Computed values

Zn2MoO4(SeO3) (space group P21)
functional: LAK
enthalpy of formation: -1.73 eV atom⁻¹

molybdite (MoO3)
functional: PET-OMATPES (a learned potential that was trained on r2SCAN), at its own relaxed structure and not DFT's
enthalpy of formation: -2.04 eV atom⁻¹
measured: formation enthalpy -180.3 kcal/mol (orthorhombic MoO3 type, 298 K)

TiCl4 (space group P21/c)
functional: rev-vdW-DF2
enthalpy of formation: -1.75 eV atom⁻¹

rhombohedral Sb2Te3 (space group R-3m)
functional: r2SCAN+rVV10, corrected for spin-orbit coupling
enthalpy of formation: -0.12 eV atom⁻¹
measured: formation enthalpy -56.5 kJ/mol (rhombohedral, 298 K)

Ti2GaN (space group P63/mmc)
functional: AM05
enthalpy of formation: -1.30 eV atom⁻¹

CdI2-type MnI2
functional: r2SCAN+U+rVV10
enthalpy of formation: -0.85 eV atom⁻¹
measured: formation enthalpy -59.3 kcal/mol (298 K)

Mn4Nb2O9 (space group P-3c1)
functional: r2SCANh
enthalpy of formation: -2.51 eV atom⁻¹

alpha-Mg3Bi2 (space group P-3m1)
functional: r2SCAN+D4
enthalpy of formation: -0.33 eV atom⁻¹
measured: formation enthalpy -36.5 kcal/mol

α-BiTaO4
functional: r2SCANh
enthalpy of formation: -2.42 eV atom⁻¹

delta′-LiAl3 (space group Pm-3m)
functional: HSE
enthalpy of formation: -0.11 eV atom⁻¹

tetragonal ADA (NH6AsO4)
functional: rev-vdW-DF2
enthalpy of formation: -0.91 eV atom⁻¹
measured: formation enthalpy -251.47 kcal/mol (298 K)

2D layered perovskite Cs3Sb2I9
functional: HSE06, corrected for spin-orbit coupling
enthalpy of formation: -0.98 eV atom⁻¹